Calculations on Sc3CoGa (P63/mmc) with r²SCAN yield a density ρ of 4.462 g/cm^3, a mean distance to the closest neighbouring atom of 2.572 angstrom, a unit-cell parameter a of 6.862 angstrom, a length of lattice vector c of 4.809 angstrom and a ⟨d⟩ from the Ga site to its 12 NNs of 3.216 angstrom.
With GGA-PBEsol, we obtain for ordered Pb₂CdSe₁.₅Te₁.₅ (Cm) (remark: doubtful: the gap is so narrow that the bands may be inverted) a direction-averaged hole mass m_h (harmonic mean) of 0.197 m_0.
Calculations on Cu₇Fe (Fm3̄m) with MS-PBEl (remark: not the ground state) yield a calculated band gap of 0.0 eV.
Calculations on Ti₂PdNiSi₄ (Pm) (uniaxial ε_[010] = -3.6%, ε_⊥ = 0) with HSE yield a DOS within ~0.2 eV of E_F of 0.244 states/eV per atom.